Calculated properties

the RPA on parting layers (on PBEsol's orbitals, with optB86b-vdW's spacing and relaxation) run on Ge2S3 (space group R-3) finished: RPA exfoliation energy = 13.1 meV/Å^2
the RPA on parting layers (on PBEsol's orbitals, with r2SCAN+D4's spacing and relaxation) run on Li2H4TeO6 (space group C2/c) finished: RPA exfoliation energy = 59.6 meV/Å^2
the RPA on parting layers (on PBEsol's orbitals, with r2SCAN+rVV10's spacing and relaxation) run on HfSn2F8 (space group C2/m) finished: RPA exfoliation energy = 9.0 meV/Å^2
the RPA on parting layers (on PBEsol's orbitals, with r2SCAN+rVV10's spacing and relaxation) run on CaC2S2O6F6 (space group R-3) finished: RPA exfoliation energy = 4.3 meV/Å^2
the RPA on parting layers (on PBEsol's orbitals, with r2SCAN+D4's spacing and relaxation) run on ZnMoTeO6 (space group P21212) finished: RPA exfoliation energy = 24.2 meV/Å^2
the RPA on parting layers (on PBEsol's orbitals, with r2SCAN+rVV10's spacing and relaxation) run on LiVO2(OH)2 (space group C2/c) finished: RPA exfoliation energy = 37.3 meV/Å^2
the RPA on parting layers (on PBEsol's orbitals, with r2SCAN+D4's spacing and relaxation) run on AlMo3Si2(NH)2(OH)N6 (space group Cm) finished: RPA exfoliation energy = 84.2 meV/Å^2
the RPA on parting layers (on PBEsol's orbitals, with r2SCAN+rVV10's spacing and relaxation) run on LiSnN (space group P63mc) finished: RPA exfoliation energy = 60.9 meV/Å^2
the RPA on parting layers (on PBEsol's orbitals, with r2SCAN+rVV10's spacing and relaxation) run on NaSnP (space group P63mc) finished: RPA exfoliation energy = 64.8 meV/Å^2
the RPA on parting layers (on PBEsol's orbitals, with r2SCAN+D4's spacing and relaxation) run on CuAl2O3(OH) (space group P21/c) finished: RPA exfoliation energy = 80.1 meV/Å^2
the RPA on parting layers (on PBEsol's orbitals, with r2SCAN+D4's spacing and relaxation) run on BiScO2(OH)2 (space group Cm) finished: RPA exfoliation energy = 48.3 meV/Å^2
the RPA on parting layers (on PBEsol's orbitals, with r2SCAN+rVV10's spacing and relaxation) run on Tl2Bi2SnO6 (space group P-3) finished: RPA exfoliation energy = 14.3 meV/Å^2